First-principles data

PBE run on CaFe2Si2 (I4/mmm) finished: density = 4.49 g/cm3, E_compound − E_competing phases = 9 meV per atom, cohesive energy = 4.62 eV/atom, density of states at the Fermi level = 0.71 per eV per atom
r²SCAN run on LiScS2 (R-3m, #166) finished: ΔEf = -2.03 eV/atom
r²SCAN run on Cs2NiAs2 (C2/m, #12) finished: density = 4.60 g/cm3, E_compound − E_competing phases = 41 meV per atom, cohesive energy = 2.86 eV/atom
r²SCAN run on V4CrIrSi2 (Pm) finished: magnetization M = 0.04 μB/atom
r²SCAN run on CeAg4Bi (F-43m) finished: average volume per atom = 22.2 Å³ per atom
r2SCAN+rVV10 run on LiAgIn2Po4 (Pc, #7) finished: shear modulus = 9 GPa, Young modulus = 24 GPa
r2SCAN+U run on CsCrF3 (P4/mmm, #123) finished: calculated electronic band gap = 1.29 eV
r²SCAN run on TiFe7 (Im-3m, #229) finished: density = 7.58 g/cm3, E_compound − E_competing phases = 25 meV per atom, cohesive energy = 4.72 eV/atom, density of states at the Fermi level = 0.75 per eV per atom